Calculated properties

RPBE run on Ca2CuFeO4 (space group P4/mmm), +3.6% biaxial strain in the (001) plane finished: electronic DOS in a window of about ±0.2 eV centered on the Fermi energy = 0.220 states/eV per atom, spin polarization near the Fermi level = -36.34 %, largest atomic spin magnetic moment = 3.191 μB
r2SCAN+D3(BJ) run on Al4S3Se3 (space group P2/m) finished: average volume per atom = 20 Å³/atom
MS2 run on ordered Re₃Sn₀.₅Ge₀.₅C (space group P4/mmm) finished: electronic DOS in a window of about ±0.2 eV centered on the Fermi energy = 0.954 states/eV per atom
PET-OMat-S (machine-learned potential) run on Ag2CuSn (space group P21/m), -2.4% biaxial strain in the (001) plane finished: average volume per atom = 18 Å³/atom
PBE run on AuIn (space group P4/mmm) finished: average volume per atom = 21 Å³/atom
LDA run on CoIr (space group P6₃/mmc) (remark: not the ground state) finished: total magnetic moment per atom = 0.7 Bohr magnetons per atom
SCAN run on HfTi₂N₃ (space group P-3m1) finished: average volume per atom = 10 Å³/atom
PET-OMAD-S (machine-learned potential) run on TaPtSe₄ (space group P2/m) (remark: doubtful: it includes the strain energy of another functional's geometry) finished: E_f = -0.5 eV atom⁻¹
LDA run on fluorite-type BaCl₂, ε_[001] = +1%, uniaxial (remark: without LO-TO splitting) finished: maximum zone-center phonon frequency (no LO-TO splitting) = 175 cm-1
LDA run on ordered W₀.₅Mo₀.₅Te₀.₅Se₁.₅ (space group P1), ε_[001] = +2%, uniaxial finished: direction-averaged hole mass mh (harmonic mean) = 1.016 m₀
HSE06@PBE run on HSnPO₃, isolated sheet, uniaxially strained in-plane by +2.25%, normal to a shortest lattice vector finished: theoretical energy band gap = 5.3 eV
rev-vdW-DF2 run on SnZn3S4 (space group Pm) finished: theoretical Eg (direct) = 2.141 eV